Simulation summary

According to r2SCAN+U, CrCuO2 (space group C2/m) has an avg. Bader vol. (Cu) of 14.2 Å³, an avg. Bader vol. (Cr) of 7.6 Å³ and an avg. Bader vol. (O) of 10.9 Å³.
At the r2SCAN level, NiPdSe2 (space group P-1) shows a Fermi-level density of states of 0.070 per eV per atom.